First-principles data

r²SCAN gives Al<sub>2</sub>NbTi (I4/mmm, no. 139) a charge-current spin polarization P<sub>j</sub> (majority spin positive) of 0.00 %, a lowest intraband plasma frequency over all polarization directions of 4.67 eV, a maximum plasma frequency over all directions of 4.98 eV, a ρλ figure of merit of 11.4 10⁻¹⁶ Ω m², a best-axis resistivity scaling figure of merit ρ<sub>0</sub> × λ of 10.9 10⁻¹⁶ Ω m² and a resistivity times electron mean free path along the axis where the product is largest of 11.7 10⁻¹⁶ Ω m².
r²SCAN predicts that the (110) surface of Pd5Ge2 (C2/c) has a work function φ of 4.65 eV.